When a Zn atom (bonded to 3 O at 1.86 to 1.90 Å) in amorphous GaZnO_x (Ga/Zn = 2/1) (quenched sample no. 8, free of defects) is calculated with DFT (r2SCAN) (remark: such values missed their lab check; a learned potential made the glass), the C_Q(⁶⁷Zn) is 58.2 MHz and the electric-field-gradient (EFG) asymmetry η is 0.16.

We ran HSE06 on r²SCAN geometries on a Zn atom (neighbours O at 1.93, 1.95, 1.95 and 2.06 Å; nearest metal Ga at 2.88 Å; 2.94 Å from the defect) at interstitial H (charge +1; as a hydroxyl; nearest metals Ga at 2.4 Å, Zn at 2.6 Å, Zn at 2.9 Å, Ga at 3.2 Å and Zn at 3.2 Å) in amorphous GaZnO_x (Ga/Zn = 1/1) (remark: such values missed their lab check; a learned potential made the glass; includes a lasting rearrangement of the glass) and found that its C_Q(⁶⁷Zn) is 14.8 MHz and its electric-field-gradient (EFG) asymmetry η is 0.78.

We ran HSE06 on r²SCAN geometries on a Zn atom (bonded to 4 O; 2.43 Å from the defect) at an O vacancy holding one H (charge -1; as H on metal; the missing O was bonded to 2 In, 1 Ga and 1 Zn; nearest metals In at 1.7 Å, Ga at 2.0 Å, In at 2.4 Å, Zn at 2.7 Å and Zn at 3.4 Å) in amorphous InGaZnO4 of low density (4.75 g/cm³) (remark: such values missed their lab check; a learned potential made the glass; it may ionize in a larger cell; metals trap two of the electrons, and in HSE06 such forms are almost never as stable as charge +1) and found that its C_Q(⁶⁷Zn) is 25.7 MHz.

When a Zn atom (bonded to 4 O; 3.78 Å from the defect) at an O vacancy holding one H (charge +1; as H on metal; the missing O was bonded to 2 In, 1 Ga and 1 Zn; nearest metals Zn at 2.0 Å, In at 2.2 Å, In at 2.3 Å, Ga at 2.5 Å and In at 3.3 Å) in amorphous indium gallium zinc oxide with an atomic ratio of In:Ga:Zn = 1:2:1 is calculated with HSE06 on r²SCAN geometries (remark: such values missed their lab check; a learned potential made the glass), the C_Q(⁶⁷Zn) is 15.6 MHz.

We ran DFT (r2SCAN) on a Zn atom (bonded to 4 O; 2.60 Å from the defect) at an O vacancy holding one H (charge -1; as H on metal; the missing O was bonded to 2 In and 2 Zn; nearest metals Zn at 1.9 Å, In at 1.9 Å, Zn at 2.1 Å, In at 2.4 Å and Zn at 2.7 Å) in amorphous In-Zn oxide (In:Zn = 1:3) (remark: such values missed their lab check; a learned potential made the glass; it may ionize in a larger cell; metals trap two of the electrons, and in HSE06 such forms are almost never as stable as charge +1) and found that its C_Q(⁶⁷Zn) is -16.0 MHz and its electric-field-gradient (EFG) asymmetry η is 0.82.

We ran LAK on r²SCAN geometries on a Zn atom (bonded to 4 O; 3.43 Å from the defect) at an O vacancy holding one H (charge +1; as H on metal; the missing O was bonded to 1 In and 3 Zn; nearest metals Zn at 2.0 Å, Zn at 2.2 Å, In at 2.6 Å, Zn at 2.7 Å and Zn at 3.2 Å) in amorphous InZnO_x (In/Zn = 1/5) (remark: such values missed their lab check; a learned potential made the glass) and found that its C_Q(⁶⁷Zn) is -10.7 MHz.

When a Zn atom (bonded to 5 O at 1.98 to 2.26 Å) in amorphous GaZnO_x (Ga/Zn = 1/2) (quenched sample no. 4, free of defects) is calculated with HSE06 on r²SCAN geometries (remark: such values missed their lab check; a learned potential made the glass), the C_Q(⁶⁷Zn) is 10.5 MHz.

When a Zn atom (bonded to 4 O at 1.92 to 2.06 Å) in amorphous indium gallium zinc oxide with an atomic ratio of In:Ga:Zn = 2:1:2 (quenched sample no. 5, free of defects) is calculated with DFT (r2SCAN) (remark: such values missed their lab check; a learned potential made the glass), the C_Q(⁶⁷Zn) is -20.2 MHz and the electric-field-gradient (EFG) asymmetry η is 0.46.

When a Zn atom (bonded to 4 O; 3.96 Å from the defect) at interstitial H (charge -1; as H on metal; nearest metals Zn at 1.6 Å, Zn at 1.8 Å, Ga at 2.5 Å, Zn at 3.1 Å and Zn at 3.3 Å) in amorphous indium gallium zinc oxide with an atomic ratio of In:Ga:Zn = 1:3:6 is calculated with LAK on r²SCAN geometries (remark: such values missed their lab check; a learned potential made the glass; usually not the lowest form at this charge; the sign means little, as η is near 1), the C_Q(⁶⁷Zn) is -12.7 MHz.

When a Zn atom (bonded to 4 O; 2.52 Å from the defect) at interstitial H (charge -1; as a hydroxyl; nearest metals Zn at 2.3 Å, Zn at 2.5 Å, Zn at 2.8 Å, Zn at 3.0 Å and Zn at 3.4 Å) in amorphous GaZnO_x (Ga/Zn = 1/5) is calculated with LAK on r²SCAN geometries (remark: such values missed their lab check; a learned potential made the glass; metals trap two of the electrons, and in HSE06 such forms are almost never as stable as charge +1; includes a lasting rearrangement of the glass), the C_Q(⁶⁷Zn) is -23.4 MHz.

When a Zn atom (bonded to 4 O at 1.96 to 2.01 Å) in amorphous indium gallium zinc oxide with an atomic ratio of In:Ga:Zn = 2:1:3 (quenched sample no. 7, free of defects) is calculated with HSE06 on r²SCAN geometries (remark: such values missed their lab check; a learned potential made the glass), the C_Q(⁶⁷Zn) is 24.3 MHz.

We ran DFT (r2SCAN) on a Zn atom (bonded to 3 O; 3.83 Å from the defect) at an O vacancy (charge 0; the missing O was bonded to 3 In; nearest metals In at 1.6 Å, In at 2.0 Å, In at 2.1 Å, Zn at 3.6 Å and Zn at 3.6 Å) in amorphous InZnO_x (In/Zn = 2/1) (remark: such values missed their lab check; a learned potential made the glass) and found that its C_Q(⁶⁷Zn) is 46.9 MHz and its electric-field-gradient (EFG) asymmetry η is 0.26.

When a Zn atom (bonded to 4 O; 2.81 Å from the defect) at an O vacancy holding one H (charge +1; as H on metal; the missing O was bonded to 1 Ga and 2 Zn; nearest metals Ga at 1.8 Å, Zn at 2.1 Å, Zn at 2.8 Å, Zn at 3.2 Å and Zn at 3.3 Å) in amorphous indium gallium zinc oxide with an atomic ratio of In:Ga:Zn = 1:1:4 is calculated with LAK on r²SCAN geometries (remark: such values missed their lab check; a learned potential made the glass), the C_Q(⁶⁷Zn) is -32.2 MHz.

When a Zn atom (bonded to 5 O; 3.36 Å from the defect) at interstitial H (charge +1; as a hydroxyl; nearest metals Ga at 2.4 Å, Zn at 2.5 Å, In at 2.6 Å, In at 2.8 Å and Zn at 3.4 Å) in amorphous In-Ga-Zn oxide (In:Ga:Zn = 1:4:1) is calculated with DFT (r2SCAN) (remark: such values missed their lab check; a learned potential made the glass), the C_Q(⁶⁷Zn) is 26.2 MHz and the electric-field-gradient (EFG) asymmetry η is 0.25.

We ran LAK on r²SCAN geometries on a Zn atom (bonded to 4 O and 1 H; to 5 O without the defect; 1.88 Å from the defect) at an O vacancy with one H 3.5 Å away (charge -1; as H on metal; the missing O was bonded to 1 Ga and 3 Zn; the metals nearest to the vacant site are Zn at 1.5 Å, Ga at 1.7 Å, Zn at 2.0 Å, In at 3.3 Å and Ga at 3.5 Å) in amorphous indium gallium zinc oxide with an atomic ratio of In:Ga:Zn = 3:2:1 (remark: such values missed their lab check; a learned potential made the glass; metals trap two of the electrons, and in HSE06 such forms are almost never as stable as charge +1) and found that its C_Q(⁶⁷Zn) is -14.1 MHz.

We ran DFT (r2SCAN) on a Zn atom (bonded to 4 O; 2.18 Å from the defect) at an O vacancy (charge +2; the missing O was bonded to 3 In and 1 Zn; nearest metals Zn at 2.2 Å, In at 2.4 Å, In at 2.5 Å, In at 2.6 Å and In at 3.0 Å) in amorphous indium gallium zinc oxide with an atomic ratio of In:Ga:Zn = 5:1:3 (remark: such values missed their lab check; a learned potential made the glass) and found that its C_Q(⁶⁷Zn) is 44.4 MHz and its electric-field-gradient (EFG) asymmetry η is 0.07.